1. trisilylamine adsorbed on θ-TaN(0001), with a full layer of NH in the places of the next N, molecular adsorbate, areal density 1.12 nm⁻²: rev-vdW-DF2 (remark: not checked against measurements; an idealized termination) adsorption energy (negative if bound) -0.49 eV
2. non-polar orthorhombic (Pbcn) HfO2 with Sr on 6.25% of the cation sites and compensating vacancies on 3.12% of the O sites, with the dopants filling adjacent cation planes in turn, normal to the polar phase's b axis, no applied stress or strain, modeled with a Hf30Sr2O62 cell: HSE06 on r²SCAN+rVV10 geometries (remark: not checked against measurements) computed band gap (counting any defect levels) 5.18 eV
3. non-crystalline HfAl2O5, reaction Al-O + H2O → Al-OH + H-O of one molecule with one Al-O bond, attack at Al with 4 O nearest neighbors, breaking a typical 1.77 Å bond to O, which has 2 Al and 1 Hf neighbors and bond angles of 113° and 142° with that bond: r²SCAN+rVV10 (remark: a learned potential made the glass; other bonds change too) zero-point correction to the energy of the molecule beside the bond before it reacts (relative to the free gas and the empty glass) 0.13 eV
4. gas-phase reaction Al(N(CH3)2)2I → Al(N(CH3)2)(CH3N)I + CH3: rev-vdW-DF2//PBE0-D3(BJ) (remark: not checked against measurements) reaction enthalpy at 298 K 354.2 kJ/mol
5. RhSi thermal ALD with sequential Rh(CH2CHCH2)(CO)2 and Si3H8 pulses on Si-terminated RhSi(011) (MnP-type cell with b < a < c), doses: 10 Pa for 2 s then 100 Pa for 10 s, with 5 s purges: a mean-field microkinetic model on r²SCAN+rVV10//rev-vdW-DF2 (worse than guessing on published processes) (remark: this model missed its lab check; growth from the precursor alone may be false; the model has no sink for the precursor's carbon, so any that stays limits growth; unlimited, CVD-like growth from an endless supply of gas, with solid C favoured; the amount may depend on the film's assumed reach) net Rh growth per cycle (400 °C) 16 atoms/nm², net Si growth per cycle (400 °C) 21 atoms/nm²
6. B/P co-doped amorphous silica (3 B and 2 P per 14 Si, Si28B6P4O75 supercell), one HCl molecule, at rest in the lowest-energy site of one cell, centered 2.9 Å from the nearest atom of the pristine glass, shortest contact H–O 1.61 Å: r²SCAN+rVV10 (remark: the glass is a bond-switching model; for the intact gas, which may also react with the glass) harmonic wavenumber of the guest with the glass held still (highest mode) 2160 cm-1, harmonic wavenumber of the guest with the glass held still (2nd highest mode) 720 cm-1, harmonic wavenumber of the guest with the glass held still (3rd highest mode) 620 cm-1, harmonic wavenumber of the guest with the glass held still (4th highest mode) 150 cm-1, harmonic wavenumber of the guest with the glass held still (5th highest mode) 90 cm-1, harmonic wavenumber of the guest with the glass held still (6th highest mode) 80 cm-1
7. α-Al2O3 (space group R-3c), P on Al's site, charge +2, atom: Al with 6 O at 1.81 to 2.24 Å, 3.6 Å from the defect: r²SCAN Bader charge of Al (ground state) 2.51 e, change in the Bader charge of Al (from the perfect crystal) 0.00 e
8. GaF3(01-12), fivefold site, reaction GaCl3* → Ga vacancy + GaCl3(g) at a top Ga atom (originally bonded to 5 F), 2.01 nm² slab cell: HSE06-D3(BJ)//r²SCAN+rVV10 (remark: not checked against measurements; a state may be metastable) desorption energy of the etch product 2.34 eV
9. Ta (space group Im-3m, No. 229), Co interstitial: r²SCAN Bader charge of Co -1.32 e, magnetic moment of Co 0.0 μB, relaxation volume 16.3 Å³, shortest Co-Ta distance 2.19 Å
10. Al (space group Fm-3m, No. 225), (111) cleavage with H occupying interstitial sites on the fracture plane, H on the relaxed fracture surface, cleaved across a 2.30 Å interplanar gap, 29.04 H atoms/nm² in the plane (2 per primitive planar cell), neutral supercell: r²SCAN work function (of the face with H) 3.99 eV
11. InGaZnO4 (amorphous, quench rate = 3 K/ps), In atom (with a share of the trapped electrons; neighbours O at 2.08, 2.22 and 2.28 Å; nearest metal Zn at 2.75 Å; 3.24 Å from the defect) at interstitial H (charge -1; as a hydroxyl; nearest metals Zn at 2.5 Å, Zn at 2.6 Å, Ga at 2.7 Å, Zn at 2.8 Å and Ga at 3.2 Å): r²SCAN (remark: a learned potential made the glass; metals trap two of the electrons, and in HSE06 such forms are almost never as stable as charge +1; includes a lasting rearrangement of the glass) gain of s electrons in the atom's sphere (relative to the same atom without the defect) 0.18
12. Pt in place of one Co atom 0.2 Å below the Al/Co-terminated CoAl(110) surface: rev-vdW-DF2 height of Pt above the clean surface's top atoms -0.07 Å, displacement of Pt from the lattice site 0.13 Å, distance from Pt to the nearest Al 2.52 Å, distance from Pt to the nearest Co 2.85 Å, Bader charge of Pt -2.45 e, largest displacement of a host atom 0.09 Å
13. free-standing GeO2 in the rutile structure (P42/mnm, (110) slab, thickness = 4 cation layers), relaxed in-plane lattice parameters, as-cut surface areas, clean surfaces: r²SCAN on r²SCAN+rVV10 geometries (remark: not checked against measurements) surface energy (mean of both faces) 1.11 J/m², energy relative to the bulk rutile (P42/mnm) phase 310.7 meV per cation, magnitude of the difference between its faces' vacuum levels 0.00 eV
14. otherwise clean Si(001)-2×1, strained by −3.0% in its plane, reaction H* + H* → H2(g) (recombinative desorption) at the two atoms of one dimer (Si-H and Si-H), 2.22 nm² cell: rev-vdW-DF2//r²SCAN+rVV10 (remark: not checked against measurements) reaction energy (to the separated products) 1.75 eV, reaction energy (to the adsorbed products, before desorption) 1.67 eV, desorption energy of the gaseous product 0.08 eV
15. chromium-doped HfO2, monoclinic P21/c polymorph, 12.5% cation-site substitution, 3.12% of O sites vacant as compensation, zero pressure, one Hf28Cr4O62 SQS: r²SCAN+rVV10 mean Born effective charge of Cr 3.31 e, mean Born effective charge of Hf 5.10 e, mean Born effective charge of O -2.52 e
16. hexagonal TiBaS3 (space group P63/mmc, No. 194), geometry optimized at the r²SCAN level: r²SCAN+SOC (remark: its Fermi surface is small, so slight doping could change this greatly; it has a gap, or nearly one, in some functional, so may be no metal) product ρλ of resistivity and mean free path (constant mean free path, along a) 548 ×10⁻¹⁶ Ω m², product ρλ of resistivity and mean free path (constant mean free path, along c) 459 ×10⁻¹⁶ Ω m², product ρλ of resistivity and mean free path (constant mean free path, from the conductivity's mean over directions) 515 ×10⁻¹⁶ Ω m²
17. β-Si3N4 (0001) surface without adsorbates, C atom (bonded to H and 2 C, and to Si of the surface; C-C 1.47 to 1.57 Å, C-surface Si 1.95 Å) of intact adsorbed aniline, adsorbed at a surface density of 0.67 × 10¹⁴ per cm²: r²SCAN+rVV10 (remark: the surface is metastable, as it has a lower form) bond length C-H 1.09 Å, height above the adsorbate-free surface's top heavy atom 1.5 Å
18. H2* dissociation to 2 H* on the Ru(10-15) surface covered with 2.4 EtCp per nm², slab cell with a surface area of 1.69 nm²: RPBE//rev-vdW-DF2 (remark: the clean surface's cell may differ in width) energy of the transition state less that on the clean surface, both relative to the gas 0.44 eV
19. ZrN (space group Fm-3m, No. 225), Al interstitial: PBEsol on r²SCAN geometries (remark: not checked against measurements) solution energy (against bulk Al) 8.14 eV
20. reduction half-cell [Au(OH)2(H2O)2]⁺ + 2 e⁻ ⇌ [Au(OH)2]⁻ + 2 H2O (aqueous): DLPNO-CCSD(T)/CBS//B3LYP-D4 plus ωB97M-V/SMD solvation with no outer waters and a literature proton hydration energy (remark: the same calculation in ωB97M-V/SMD missed its lab check; the method's mean absolute error on like measurements is 0.29 V) standard reduction potential vs SHE 1.17 V
21. interstitial H in non-crystalline In-Zn oxide of metal ratio In:Zn = 1:2, 156-atom supercell, sample 3: DD-PBE0 (remark: a learned potential made the glass; not checked against measurements) transition level below conduction band (+1/-1, between each charge's most stable site, counting only the hydride at -1) -0.78 eV, transition level below conduction band (+1/-1, between each charge's most stable site) -0.35 eV
22. atomic H adsorbed on Si-terminated CoSi2(111) precovered with 16.1 Si per nm², 1.12 nm² cell: RPBE//rev-vdW-DF2 (remark: the same calculation in rev-vdW-DF2 missed its lab check on clean surfaces) formation energy (against H2(g)) -0.31 eV, change in adsorption energy from the clean surface (positive if weaker) -0.04 eV
23. w-AlN, B dopant on an Al site, charge +1, spin 1/2, about Cs symmetry, nucleus: Al with 4 N at 1.87 to 1.90 Å, 1.9 Å from the atom with the most spin: PBEsol on HSE06 geometries quadrupole coupling eQVzz/h of ²⁷Al 4.77 MHz, net spin on the atom (in its Voronoi cell) 0.003 electrons
24. F on O's site in amorphous In-Ga-Zn oxide (In:Ga:Zn = 1:4:1), at an O site originally bonded to Ga at 1.91 Å, Zn at 1.92 Å, In at 2.44 Å: HISS (remark: a learned potential made the glass; not checked against measurements; one site in one model) transition level below conduction band (+1/-1) -0.09 eV